{"formula": "a-HfO2 with 6.7 F/nm²", "case": "MoCl5 adsorbed on a full inhibitor layer of butanethiol (bound by BuSH + F* → C4H9S* + HF; 4.2 per nm²), slab cell with a surface area of 1.19 nm²", "xc": "optB88-vdW//r2SCAN+rVV10", "remark": "not checked against measurements; one patch of a glass that a learned potential made; the slab has a lower form", "molecular adsorption energy (negative if bound) [eV]": -0.96}